{"formula": "rhombohedral BiNaSe2", "sg": "#166", "xc": "r2SCAN", "static dielectric constant ε0": 46.7}
{"formula": "rhombohedral TmKS2", "sg": "#166", "xc": "r2SCAN+rVV10", "density [g/cm³]": 4.59, "energy relative to competing phases [meV/atom]": -223}
{"formula": "rhombohedral BeLiSb", "sg": "#160", "xc": "r2SCAN+rVV10", "density [g/cm³]": 4.54, "energy relative to competing phases [meV/atom]": 9, "cohesive energy per atom [eV/atom]": 3.10}
{"formula": "rhombohedral In2BaP2", "sg": "#166", "xc": "G0W0 from r2SCAN (with r2SCAN's spin-orbit coupling added)", "computed spin-orbit-corrected G0W0 minimum direct gap [eV]": 0.76, "smallest vertical gap minus band gap by single-shot GW including spin-orbit effects [eV]": 0.00}
{"formula": "tetragonal TaMg2LaN4", "sg": "#121", "xc": "r2SCAN, harmonic", "lowest Γ-point optical phonon frequency (r2SCAN, negative if imaginary) [1/cm]": 135, "highest zone-centre mode frequency from r²SCAN, neglecting LO–TO splitting [1/cm]": 800, "min. cell-doubling phonon freq. (r2SCAN, imaginary as negative) [1/cm]": 77, "largest imaginary phonon frequency (r2SCAN, given as negative, 0 if none) [1/cm]": 0, "ω_max (r2SCAN) [1/cm]": 839, "r²SCAN mean phonon frequency [1/cm]": 363}
{"formula": "rhombohedral AlGaF6", "sg": "#155", "xc": "r2SCAN", "bulk modulus B [GPa]": 46}
{"formula": "tetragonal RuZr3C", "sg": "#123", "case": "spin-orbit: if heavy", "xc": "r2SCAN", "line resistivity at 8 nm linewidth and 300 K (square cross-section, r2SCAN with any spin-orbit coupling correction) [μΩ·cm]": 62.9}
{"formula": "orthorhombic VMgSiO4", "sg": "#62", "xc": "Boltzmann equation in r2SCAN+U", "remark": "without scattering by spins", "κ_lat anisotropy ratio (max/min) at 300 K from BTE calculations using r2SCAN with a Hubbard U correction": 2.04, "smallest principal value of the lattice thermal conductivity tensor at 300 K from the Boltzmann transport equation with r²SCAN+U [W m⁻¹ K⁻¹]": 7.65, "isotropically averaged lattice contribution to the thermal conductivity at 300 K (DFT+U, r2SCAN functional) [W m⁻¹ K⁻¹]": 11.8}